{"compound": "first transition state in the aqueous oxidation of the Si-H bond of SiH(SiH3)(OH)-H (a cluster model of silicon) by peracetic acid", "system": "3 further explicit waters, etchant at 1 mol/L, multistep oxidation; at this point: Si-O forms and 2 H transfers", "method": "ωB97M-V/SMD//B3LYP-D4", "WBI of the Si–H bond to the leaving group": 0.89, "intrinsic atomic orbital (IAO) charge on the Si center [e]": 0.89, "intrinsic atomic orbital (IAO) charge of the departing hydrogen [e]": -0.19, "bond order (Wiberg) of the nascent Si–O bond": 0.32}
{"compound": "second intermediate in the aqueous cleavage of the Si-H bond of SiF3-H by OH⁻ with N(CH3)4⁺", "system": "3 further explicit waters, etchant at 1 mol/L, its parts already together, associative path; at this point: adduct", "method": "ωB97M-V/SMD//B3LYP-D4", "WBI of the Si–H bond to the leaving group": 0.77, "intrinsic atomic orbital (IAO) charge on the Si center [e]": 1.72, "intrinsic atomic orbital (IAO) charge of the departing hydrogen [e]": -0.33}